Simulation summary

## bare (110) face of GaAs, surface Ga atom (bonded to 3 As, and to C of the adsorbate; 0.1 Å below the adsorbate-free surface's top heavy atom) beside reacted InMe3 (split into C2H6In (on As) and CH3 (on Ga)), adsorbed at an areal density of 0.74/nm²
r²SCAN on r²SCAN+rVV10 geometries results
remark: other products may be lower
ground-state partial charge on Ga from Bader analysis: 0.89 e
Bader charge on core-ionised Ga, counting the hole's positive charge: 0.89 e